Calculated properties

Calculations on the 193Ir Mössbauer effect in Ir1 Mg4 Pd3 [P4/mmm] with r2SCAN yield a Mössbauer quadrupole splitting of iridium of 1.21 mm/s, an electric field gradient V$_{zz}$ at Ir of 7.81 ×10²¹ V/m² and a η$_Q$(Ir) of 0.00.